Compound  Symmetry  Method  Direction-averaged hole mass m_h (harmonic mean) [m_e]  Isotropic shear modulus μ (Hill approximation) [GPa]  E_Hill [GPa]  Highest Γ-point phonon frequency of the simulation cell [1/cm]  Poisson's ratio (Voigt–Reuss–Hill average)  Aggregate compressional wave velocity V_P [km/s]
Bi4SeS3I4  Pm  LDA  0.518  11.90  31.06  283.6  0.305  2.444